Calculated properties

Calculations on the Y-Ni-Rh compound Y2Ni3Rh (R-3m) with DFT-r2SCAN yield an absorptive part ε_2 of the interband dielectric function averaged from 800 to 2500 nm of 46.

Calculations on the Hf-Zr-Ti-Cu compound HfZr2TiCu2 (P4mm) with DFT-r2SCAN yield an absorptive part ε_2 of the interband dielectric function averaged from 800 to 2500 nm of 43.

With r²SCAN+rVV10, we obtain for InZr4S8 (R-3m) an absorptive part ε_2 of the interband dielectric function averaged from 800 to 2500 nm of 3.8.

Calculations on La2Pt4AuP3 (P-4m2) with DFT-r2SCAN yield an absorptive part ε_2 of the interband dielectric function averaged from 800 to 2500 nm of 24.

With DFT-r2SCAN, we obtain for the Y-Sc-Pd compound YSc2Pd9 (P4/mmm) an absorptive part ε_2 of the interband dielectric function averaged from 800 to 2500 nm of 8.0.

With DFT-r2SCAN, we obtain for the magnesium platinum germanide Mg7PtGe2 (P3m1) an absorptive part ε_2 of the interband dielectric function averaged from 800 to 2500 nm of 17.

With DFT-r2SCAN, we obtain for the V-W-Cr compound V2WCr3 (Cmmm) an absorptive part ε_2 of the interband dielectric function averaged from 800 to 2500 nm of 18.

Calculations on C1 La6 N3 O2 (C2/m) with DFT-r2SCAN yield an absorptive part ε_2 of the interband dielectric function averaged from 800 to 2500 nm of 4.1.

Calculations on the magnesium manganese tantalum nitride Mg2MnTaN4 (P2/m) with DFT-r2SCAN yield an absorptive part ε_2 of the interband dielectric function averaged from 800 to 2500 nm of 3.1.

With DFT-r2SCAN, we obtain for Sr3Zn4Sn4 (Immm) an absorptive part ε_2 of the interband dielectric function averaged from 800 to 2500 nm of 13.

With DFT-r2SCAN, we obtain for the barium palladium arsenide BaPd4As2 (Cmmm) an absorptive part ε_2 of the interband dielectric function averaged from 800 to 2500 nm of 19.

With DFT-r2SCAN, we obtain for Mg4RuPtGe2 (P-6m2) an absorptive part ε_2 of the interband dielectric function averaged from 800 to 2500 nm of 19.